Computed values

compound  symmetry  case  method  result
purple plague (AuAl2)  Fm-3m, No. 225  -1.6% [001] uniaxial strain  EAM (force field)  strain energy Es -0.651 meV atom⁻¹; uniaxial stress (tension positive) 0.626 GPa
monoclinic Cr2WMoN4  Cm, No. 8  (100) biaxial strain, ε = +2.4%  PET-OMat-S (machine-learned potential)  strain energy Es 15.26 meV atom⁻¹; half-trace of the in-plane stress tensor (compression negative) 10.00 GPa
Al5B2P7  Imm2  +3% biaxial strain in the (001) plane, other dimensions held  GFN1-xTB (tight binding)  strain energy Es 18.35 meV atom⁻¹; half-trace of the in-plane stress tensor (compression negative) 4.953 GPa
t-ZrO2  -  -4.5% biaxial strain parallel to (100), zero out-of-plane strain  PET-MAD-S 1.6 (machine-learned potential)  strain energy Es 62.09 meV atom⁻¹; half-trace of the in-plane stress tensor (compression negative) -21.93 GPa
monoclinic Sc3InAl2N6  C2, No. 5  -1% [001] uniaxial strain  PET-OMat-S (machine-learned potential)  strain energy Es 1.116 meV atom⁻¹; uniaxial stress (tension positive) -3.438 GPa
BiSbSeTe2  -  freestanding sheet, in-plane uniaxial ε = +1.6%, ⊥ shortest lattice translation  MACE-MPA-0 (machine-learned potential)  strain energy Es 1.197 meV atom⁻¹; 2D uniaxial stress σ (positive in tension) 0.747 N/m
monoclinic Y2TaNbO8  C2, No. 5  (010) biaxial strain, ε = +1.2%  SevenNet-l3i5 (machine-learned potential)  strain energy Es 3.301 meV atom⁻¹; half-trace of the in-plane stress tensor (compression negative) 3.445 GPa
trigonal Cu6In3Al2GaO12  P-31m, No. 162  (0001) biaxial strain, ε = -1%  DFT (PBE)  strain energy Es 2.247 meV atom⁻¹
orthorhombic ordered Ge0.5Si0.5O2  Cmmm, No. 65  (100) biaxial strain, ε = +1%  PET-MAD-S 1.6+D3(BJ) (machine-learned potential)  strain energy Es 3.702 meV atom⁻¹; half-trace of the in-plane stress tensor (compression negative) 6.813 GPa
orthorhombic Rb2AgSb  Cmcm, No. 63  (100) biaxial strain, ε = -0.8%  DFT (PBEsol)  strain energy Es 0.668 meV atom⁻¹; half-trace of the in-plane stress tensor (compression negative) -0.344 GPa
wurtzite LiBr  -  -4.5% [1-100] uniaxial strain  PET-MAD-S 1.6 (machine-learned potential)  strain energy Es 2.728 meV atom⁻¹; uniaxial stress (tension positive) -0.687 GPa
tetragonal KIn2CSb  P4mm, No. 99  +3% biaxial strain parallel to (001), zero out-of-plane strain  MACE-MPA-0 (machine-learned potential)  strain energy Es 10.55 meV atom⁻¹; half-trace of the in-plane stress tensor (compression negative) 1.826 GPa
hexagonal CsBa2PI2  P-6m2, No. 187  shear strain of +1.12% between the [0001] and [11-20] directions  PBE+D3  strain energy Es 0.198 meV atom⁻¹; shear stress component 0.127 GPa
orthorhombic MgAgCu  Imma, No. 74  -2% [010] uniaxial strain  EAM (force field)  strain energy Es 1.768 meV atom⁻¹; uniaxial stress (tension positive) -1.655 GPa
ordered GaSe0.5S0.5  -  freestanding sheet, biaxial in-plane strain ε = +4%  PBE+D3  strain energy Es 25.56 meV atom⁻¹; mean in-plane 2D stress (positive = tensile) 3.063 N/m
trigonal SnSi2Ge3  P3m1, No. 156  (11-20) biaxial strain, ε = -0.8%  DFT (PBE)  strain energy Es 1.523 meV atom⁻¹; half-trace of the in-plane stress tensor (compression negative) -1.151 GPa